DFT results

## bare Ru(0001) surface, reaction HfCp(NMe2)3 → C11H22HfN3* + H* (by C-H scission; HfCp(NMe2)3 = (cyclopentadienyl)tris(dimethylamido)hafnium) at a full inhibitor layer of 3-hexyne (bound by hexyne → C6H9* + ½ H2; 3.2 per nm²), less one molecule per cell,, surface cell area 1.57 nm²
r²SCAN+rVV10 results
net Bader charge of the reacting Ru atom at the TS: 0.08 e
net Bader charge of the reacting C atom at the TS: 0.34 e
net Bader charge of the reacting H atom at the TS: -0.13 e

## RuAl(110) with 4.0 Cl per nm² on its terrace, etch step *AlCl + *Cl → AlCl2(g) (the Al is an adatom, and takes Cl from the terrace), 1.00 nm² cell
r²SCAN+rVV10 results
remark: r2SCAN+rVV10's magnetism here may be an artefact
Bader charge of the reacting Ru at the TS: -1.43 e
Bader charge of the reacting Cl at the TS: -0.69 e

## bare Mo(110) surface, reaction Ru(EtCp)(NC4H4) → Ru(EtCp)* + NC4H4* (Ru(EtCp)(NC4H4) = (ethylcyclopentadienyl)(pyrrolyl)ruthenium), surface cell area 1.12 nm²
r²SCAN+rVV10 results
net Bader charge of the reacting Ru atom at the TS: -0.13 e
net Bader charge of the reacting N atom at the TS: -1.17 e

## clean RuO₂(110), reaction H2 → H* + H*, surface cell area 1.18 nm²
r²SCAN+rVV10 results
remark: r2SCAN+rVV10's magnetism here may be an artefact
net Bader charge of the reacting Ru atom at the TS: 1.68 e
net Bader charge of the reacting O atom at the TS: -0.91 e

## bare W(110) surface, reaction Ru(tmm)(CO)3 → Ru(tmm)(CO)2* + CO* (Ru(tmm)(CO)3 = tricarbonyl(trimethylenemethane)ruthenium) at a full inhibitor layer of trimethoxy(propyl)silane (bound by Si(nPr)(OMe)3 → SiC5H13O2* + CH2O* + ½ H2; 2.0 per nm²), surface cell area 1.48 nm²
r²SCAN+rVV10 results
remark: other bonds change too; the inhibitors move aside, over an unknown barrier
net Bader charge of the reacting Ru atom at the TS: 0.80 e
net Bader charge of the reacting C atom at the TS: -0.07 e

## a-SiO₂ with an OH site density of 4.1 sites/nm², reaction O-H* + Ru(EtCp)(NC4H4) → O-Ru(EtCp)* + pyrrole (Ru(EtCp)(NC4H4) = (ethylcyclopentadienyl)(pyrrolyl)ruthenium), surface cell area 1.45 nm²
r²SCAN+rVV10 results
remark: one patch of a glass that a learned potential made; the slab has a lower form
net Bader charge of the reacting Ru atom at the TS: 0.74 e
net Bader charge of the reacting N atom at the TS: -1.30 e

## bare Cu(111) surface, reaction RuO4 → RuO3* + O* at a full inhibitor layer of ethanol (bound by EtOH → C2H5O* + ½ H2; 4.7 per nm²), less one molecule per cell,, surface cell area 1.48 nm²
r²SCAN+rVV10 results
remark: an unconfirmed saddle; the inhibitors move aside, over an unknown barrier
net Bader charge of the reacting Ru atom at the TS: 1.60 e
net Bader charge of the reacting O atom at the TS: -1.02 e